Simulation summary

compound, system, method, remark, quadrupole coupling C_Q of ¹⁷O [MHz]
amorphous InGaZnO4, "O atom (bonded to 1 In and 2 Ga; 3.04 Å from the defect) at interstitial H (charge -1; as a hydroxyl; nearest metals Ga at 2.4 Å, Ga at 2.6 Å, Zn at 2.9 Å, In at 2.9 Å and Zn at 3.0 Å)", LAK on r2SCAN geometries, "such values missed their lab check; a learned potential made the glass; it may ionize in a larger cell; metals trap two of the electrons, and in HSE06 such forms are almost never as stable as charge +1; includes a lasting rearrangement of the glass", 4.78